DFT results

SnCu₃ (space group Pmmn), D0ₐ-type (b < c < a), shear on the (010) plane in the [001] direction, all other stresses relaxed to zero / r2SCAN / interatomic distance of the Cu-Cu neighbours stretched most by the load at 12.2% strain in shear 2.912 Å / interatomic distance of the Cu-Cu neighbours stretched most by the load at 13.1% strain in shear 2.952 Å / interatomic distance of the Cu-Cu neighbours stretched most by the load at 14% strain in shear 2.994 Å